Simulation summary

r²SCAN gives substitutional carbon on the oxygen site adjacent to a vacant oxygen site (C(O)–Va(O)) in β-Ga2O3 (charge +2, on the O site with 4 Ga at 1.87 to 2.08 Å and the O site with 3 Ga at 1.84 to 1.94 Å) a Bader charge of one Ga atom 2.8 Å from the defect center of 1.94 e, a Bader charge of one O atom 2.9 Å from the defect center of -1.29 e, a Bader charge of one Ga atom 3.0 Å from the defect center of 1.91 e, a Bader charge of one Ga atom 3.2 Å from the defect center of 1.70 e, a Bader charge of one Ga atom 3.3 Å from the defect center of 1.95 e and an O Bader charge averaged over 2 atoms located 3.4 Å from the center of the defect of -1.29 e.

r²SCAN predicts that As on N's site next to a vacancy of N in wurtzite GaN (space group P63mc) (charge +1) has a Bader charge of one Ga atom 1.3 Å from the defect center of 0.87 e, a Ga Bader charge averaged over 2 atoms located 2.6 Å from the center of the defect of 1.42 e, a Ga Bader charge averaged over 2 atoms located 2.8 Å from the center of the defect of 1.42 e, a N Bader charge averaged over 2 atoms located 2.8 Å from the center of the defect of -1.59 e, a Bader charge of one Ga atom 3.3 Å from the defect center of 1.16 e and a N Bader charge averaged over 2 atoms located 3.5 Å from the center of the defect of -1.59 e.

r²SCAN predicts that a vacant arsenic site (Va(As)) in GaAs (charge +1, atom: Ga with 3 As at 2.50 to 2.60 Å and 1 Ga at 3.01 Å, 2.0 Å from the defect) (remark: the vacancy's electrons may be shared out unevenly) has a ground-state q_Bader(Ga) of 0.43 e and a change in Ga Bader charge relative to the perfect crystal of -0.24 e.

r²SCAN gives Al on Ga's site next to a vacancy of Zn in InGaZnO4 (space group P2/m) (Ga and Zn ordered in rows, charge -2) a Ga Bader charge averaged over 2 atoms located 4.2 Å from the center of the defect of 1.92 e.